Simulation summary

DFT (r2SCAN) gives Ga3Co6Mn6Ge [R3m] a formation energy per atom of -0.24 eV atom⁻¹. DFT (PBEsol) predicts that C15 Ni2Hf [Fd-3m] has a formation energy per atom of -0.50 eV atom⁻¹. r²SCAN+rVV10 gives Ga3Cu3Te4Se2 [C2] a formation energy per atom of -0.38 eV atom⁻¹. DFT (r2SCAN) gives Ga4Ni9Mn3 [P4/mmm] a formation energy per atom of -0.35 eV atom⁻¹. DFT (r2SCAN) predicts that Co4Fe3 [I4/mmm] has a formation energy per atom of -0.19 eV atom⁻¹. r²SCAN+rVV10 predicts that Ga4Pb3O12 [P-1] has a formation energy per atom of -1.52 eV atom⁻¹. HSEsol gives MgK2SiSe4 [C2] a formation energy per atom of -1.15 eV atom⁻¹. DFT (r2SCAN) gives Fe7Mn6 [I4/mmm] a formation energy per atom of 0.03 eV atom⁻¹. DFT (r2SCAN) predicts that GaSc3N [Pm-3m] has a formation energy per atom of -1.29 eV atom⁻¹. DFT (r2SCAN) predicts that WSrN3 [P1] has a formation energy per atom of -0.82 eV atom⁻¹. DFT (r2SCAN) gives SnKO2 [P-1] a formation energy per atom of -1.71 eV atom⁻¹. r²SCAN+rVV10 predicts that half-Heusler TiPtSn [F-43m] has a formation energy per atom of -0.93 eV atom⁻¹.